Compound, Case, Method, Remark, Length of the shortest aluminum–aluminum bond [Å], Longest Al–Al bond length [Å], Al–O bond length to the adsorbate [Å]
bare Al(111), "surface Al atom (bonded to 7 Al, and to O of the adsorbate; 0.2 Å above the adsorbate-free surface's top heavy atom; one of 2 alike) beside intact adsorbed CO2, coverage 0.91 per nm²", r2SCAN+rVV10, "at best metastable, as a reacted form is lower", 2.68, 2.95, 1.85